First-principles data

| Crystal | Space group | Functional | Result | measured |
|---|---|---|---|---|
| orthorhombic CsGdCdSe$_3$ | Cmcm | r²SCAN+rVV10 | spin moment of gadolinium 6.99 μB | - |
| gadolinium orthoaluminate perovskite | Pnma | AM05 | spin moment of gadolinium 6.79 μB | ordered moment 6.1 μB (for Gd, below 0.83 of the Néel temperature, neutron diffraction) |
| half-Heusler GdPdBi | - | PBE0 | spin moment of gadolinium 7.07 μB | - |
| orthorhombic CsGdZnTe$_3$ | Cmcm | BEEF-vdW | spin moment of gadolinium 6.89 μB | - |
| GdIn3 | Pm-3m | r2SCAN | spin moment of gadolinium 7.19 μB | - |
| orthorhombic gadolinium ferrite | Pnma | HSE06+D3 | spin moment of gadolinium 6.86 μB; spin moment of iron 3.96 μB | - |
| orthorhombic BaGd$_2$ZnO$_5$ | Pnma | r²SCAN0 | spin moment of gadolinium 6.91 μB | - |
| orthorhombic Ba$_3$Gd$_2$P$_4$S$_{16}$ | Pbcn | revPBE+D3 | spin moment of gadolinium 6.89 μB | - |
| cubic GGG | Ia-3d | LDA | spin moment of gadolinium 6.80 μB | - |
| cubic gadolinium monoarsenide | Fm-3m | PBE+D3 | spin moment of gadolinium 6.94 μB | - |
| monoclinic K$_3$GdF$_6$ | P2$_1$/c | B3LYP | spin moment of gadolinium 6.84 μB | - |
| GdVO4 | I41/amd | RPBE | spin moment of gadolinium 6.84 μB | - |